r²SCAN gives an O atom (of a hydroxyl; neighbours Ga at 1.92 Å (which has 5 O), Zn at 1.98 Å (5 O); H at 0.983 Å; 0.98 Å from the defect) at interstitial H (charge -1; as a hydroxyl; nearest metals Ga at 2.4 Å, Ga at 2.4 Å, Zn at 2.6 Å, Zn at 3.1 Å and Zn at 3.1 Å) in a-InGaZnO$_4$ (remark: such values missed their lab check; a learned potential made the glass; metals trap two of the electrons, and in HSE06 such forms are almost never as stable as charge +1; includes a lasting rearrangement of the glass) a ¹⁷O QCC (C_Q) of -5.06 MHz and a quadrupole asymmetry parameter η of 0.54.